DFT results

MACE-MPA-0 (machine-learned potential) gives Zn₅S₂Se₂Te [R3m] (+3% biaxial strain in the (10-10) plane, other dimensions held) (remark: without LO-TO splitting) a top zone-centre optical mode of 276 cm-1. r²SCAN predicts that In₃Ga₃NAs₅ [Pmm2] has a cell volume per atom of 23.2 Å³/atom. PET-MAD-S 1.6 (machine-learned potential) predicts that GeSiO₄ [Cmmm] (+2% biaxial strain in the (001) plane) has a direction-averaged lattice contribution to the thermal conductivity at 300 K of 37.57 W/(m K) and an average lattice thermal conductivity of the isotopically pure crystal at 300 K of 38.80 W/(m K). r2SCAN+rVV10 predicts that AlSiTe₃ [P3̄1m] has an enthalpy of formation of -0.33 eV/atom. HSE gives MgO2 [Pa-3] (remark: without LO-TO splitting) a top zone-centre optical mode of 982 cm-1. LDA predicts that B₂CS [I4̄2d] has a direction-averaged hole mass m_h (harmonic mean) of 0.336 mₑ. r²SCAN predicts that SiSn [Imm2] (-3% uniaxial strain along [001]) has an elastic strain energy of 6.063 meV per atom and a uniaxial stress σ (positive in tension) of -2.235 GPa. HSE predicts that Mg₂CdIr₉ [Imm2] has an enthalpy of formation of -0.15 eV/atom.